DFT (PBEsol) run on trigonal ordered In₀.₅Al₀.₅P in P3m1 finished: lattice constant a = 4.009 Å, lattice constant c = 19.68 Å
DFT (PBEsol) run on TaCr2 in P63/mmc, neutral Cr vacancy (site 1 of 2), 36-atom cell finished: density of states within about 0.4 eV of the Fermi level = 0.974 states/eV per atom
DFT-LDA run on beta-InSe in P63/mmc, sheet, 2 layers finished: ionization potential = 5.89 eV
MACE-MPA-0 (machine-learned potential) run on cubic Mo₁₂CoPtAl₂ in Fm-3 finished: volume = 15.3 Å³ per atom
RPBE run on TiSe in Pnma, (100) surface, 9.6 Å film (remark: doubtful: it includes the strain energy of another functional's geometry) finished: surface energy = 0.90 J/m²
MACE-MPA-0 (machine-learned potential) run on Ti3Nb2Ru5 in P2/m finished: volume = 15.2 Å³ per atom
DFT (PBEsol) run on cubic MnZn (1 1 0) in Pm-3m, 8.3 Å thin film finished: work function = 4.75 eV
DFT (PBE) run on monoclinic ordered PbSe₀.₆Te₀.₄ (1 0 0) in C2/m, 12.7 Å thin film finished: ionization potential = 4.78 eV
r2SCAN meta-GGA run on tetragonal CaPbMo₂O₈ in I-4, Cl atom occupying an O lattice site (site 1 of 2), with 3.12% chlorine finished: lattice constant a = 5.387 Å, lattice constant c = 11.86 Å, mean distance from the doped site to its nearest neighbour = 2.389 Å, change in volume per atom = 2.465 %
DFT (PBEsol) run on tetragonal Ga₂AlNAs₂ (1 0 0) in I-4m2, 3.7 Å thin film finished: mean distance to the nearest neighbour = 2.144 Å, distance between the film's outermost nuclei = 3.880 Å, shortest distance between two atoms = 1.847 Å
DFT (PBEsol) run on chalcopyrite GaP₀.₅As₀.₅ (1 1 0), 13.7 Å thin film finished: mean distance to the nearest neighbour = 2.367 Å, distance between the film's outermost nuclei = 12.29 Å, shortest distance between two atoms = 2.317 Å
PBE+D3(BJ) run on tetragonal CuIn₂Te₄ in I-4, Zn atom occupying an In lattice site (site 1 of 2), substituted fraction x = 1/10 (remark: doubtful) finished: density of states within about 0.4 eV of the Fermi level = 0.478 states/eV per atom
r2SCAN meta-GGA run on rhombohedral Y₂Sc₂InN₅ in R3m finished: lattice constant a = 3.336 Å, lattice constant c = 40.36 Å
DFT (PBEsol) run on phosgenite-type Pb₂CO₃Br₂, Se atom occupying a Br lattice site (13-fold site), substituted fraction x = 1/8 finished: lattice constant a = 8.282 Å, lattice constant c = 8.985 Å, mean distance from the doped site to its 13 nearest neighbours = 3.473 Å, change in volume per atom = -0.660 %
DFT (PBE) run on orthorhombic CrTaO₄ (1 0 0) in Cmmm, 13.0 Å thin film finished: mean distance to the nearest neighbour = 1.925 Å, distance between the film's outermost nuclei = 12.37 Å, shortest distance between two atoms = 1.832 Å
rev-vdW-DF2 run on rhombohedral GeBiSbTe₄ in R3m finished: formation energy = -0.14 eV per atom
DFT (PBEsol) run on FeSb2, (010) film, about 13 Å thick, with Sn for the outermost Sb (remark: doubtful) finished: density of states within about 0.2 eV of the Fermi level = 0.622 states/eV per atom, spin polarisation near the Fermi level = -25.20 %, largest spin moment on one atom = 1.474 μB
MACE-MPA-0+D3(BJ) (machine-learned potential) run on orthorhombic TiSnS₄ (1 1 0) in Imma, 7.6 Å thin film finished: surface energy = 0.58 J/m²
revPBE run on monoclinic BaSr₂CdFe₂O₆ in Cm finished: calculated band gap = 0.00 eV
PET-OMat-S (machine-learned potential) run on trigonal FeCoNi in P3m1 finished: volume = 11.2 Å³ per atom
PBE+D3 run on zinc-blende AlN, Ge atom occupying an Al lattice site, substituted fraction x = 1/27 (remark: doubtful) finished: net spin moment of the cell = 0.319 μB, largest spin moment on one atom = 0.013 μB
PBE+D3(BJ) run on monoclinic Hf₃SnZr₄S₁₆ in C2/m (remark: doubtful) finished: mean electron effective mass = 0.51 electron masses
DFT (PBE) run on α-TeO2 in P41212, neutral F interstitial, 24-atom cell finished: net spin moment of the cell = 0.987 μB, largest spin moment on one atom = 0.206 μB
SevenNet-0 (machine-learned potential) run on orthorhombic ordered Sn₀.₅Si₀.₅O₂ in C222₁ finished: elastic Debye temperature = 281.6 K
DFT (PBEsol) run on InS, Te atom occupying a S lattice site in a sheet, substituted fraction x = 1/18 (remark: doubtful) finished: ionization potential = 6.34 eV
DFT-LDA run on monoclinic ordered Sn₀.₁Ge₀.₉ in Cm finished: density of states within about 0.4 eV of the Fermi level = 0.046 states/eV per atom
DFT (PBE) run on wurtzite InP (10-10), 10.9 Å thin film finished: electron affinity = 4.20 eV [experiment: InP (F-43m): electron affinity = 4.38 eV (p-type)]
HSE06@PBE run on rhombohedral NaBiSe₂ in R3m finished: calculated band gap = 1.78 eV
r2SCAN meta-GGA run on monoclinic SnMgO₂ in P2₁/m, Ga atom occupying a Sn lattice site, substituted fraction x = 1/8 finished: net spin moment of the cell = 1 μB, largest spin moment on one atom = 0.088 μB
MACE-MPA-0+D3(BJ) (machine-learned potential) run on rhombohedral Ca₂NCl in R-3m, O atom occupying a N lattice site, substituted fraction x = 1/7 finished: substitution energy = -3.41 eV
PBE+D3(BJ) run on ZrSnSe4 in P2/m, sheet, 1 layer finished: cleavage energy = 0.39 J/m²
DFT-LDA run on PtNi2Cu2Al5 in P3m1, (11-20) surface, 7.9 Å film finished: surface energy = 1.72 J/m²